compound; space group; theory; ε(0)
Li2Sn(OH)6·2H2O; P21/c; r²SCAN and r²SCAN+rVV10; 5.6
tetragonal Ce(IO₃)₄; P4₂/n, #86; r²SCAN and r²SCAN+rVV10; 13.5
monoclinic Cd₃Se₂S; Cc, #9; r²SCAN and r²SCAN+rVV10; 9.6
bonaccordite (Ni₂FeO₂(BO₃)); -; r²SCAN+U and HSE06; 11.6